First-principles data

| Formula | Space group | System | Method | Remark | Result |
|---|---|---|---|---|---|
| LiAl | I41/amd | Au substituting for Li, under -0.75% of biaxial strain in the (001) plane, 1 in 16 | LDA | - | density of states within about 0.4 eV of the Fermi level 0.185 states/eV per atom |
| ordered Sn0.5Ge0.5 | Fmmm | neutral carbon at an interstitial site (C_i), 36-atom supercell at +3% (001) epitaxial strain | PBE | - | density of states within about 0.4 eV of the Fermi level 0.434 states/eV per atom |
| SnTaS2Se2 | Pm | - | r2SCAN+rVV10 | - | density of states within about 0.4 eV of the Fermi level 0.308 states/eV per atom |
| TaZr2C | P63/mmc | - | TPSS | - | density of states within about 0.4 eV of the Fermi level 0.825 states/eV per atom |
| Mo3TaS8 | P-6m2 | chlorine dopant on a sulfur site (Cl_S) (site 3 of 4), 1 out of 24 | LDA | - | density of states within about 0.4 eV of the Fermi level 0.333 states/eV per atom |
| Zr5Al2C3 | R-3m | Ta substituting for Zr (site 1 of 3), 20% Ta | SCAN | - | density of states within about 0.4 eV of the Fermi level 0.311 states/eV per atom |
| Si2CGe | P3m1 | nitrogen dopant on a carbon site (N_C), 1 out of 9 | PBEsol | - | density of states within about 0.4 eV of the Fermi level 0.226 states/eV per atom |
| CuCs2F6 | Fm-3m | neutral missing cesium atom (v_Cs), supercell of 36 atoms | PBEsol | doubtful | density of states within about 0.4 eV of the Fermi level 0.355 states/eV per atom; spin polarisation near the Fermi level 68.91 % |
| WTaS4 | P-6m2 | phosphorus dopant on a sulfur site (P_S) (next to 3 Ta), 1 out of 16 | PBE+D3(BJ) | - | density of states within about 0.4 eV of the Fermi level 0.350 states/eV per atom |
| BaPbNb2O6 | P4/mmm | - | RPBE | - | density of states within about 0.4 eV of the Fermi level 0.281 states/eV per atom |
| TiSi | Pnma | under +2.4% of biaxial strain in the (100) plane | RPBE | - | density of states within about 0.4 eV of the Fermi level 0.444 states/eV per atom |
| WMoGe2Si2 | Amm2 | Hf substituting for W, 25% Hf | PBE | - | density of states within about 0.4 eV of the Fermi level 0.256 states/eV per atom |